Calculated properties

Crystal & Symmetry & Functional & Lowest ω_opt(Γ) (< 0 if imaginary) [cm^-1] \\
\hline
ZrGeO₄ & P2₁/m & SevenNet-l3i5 (machine-learned potential) & 73.33 \\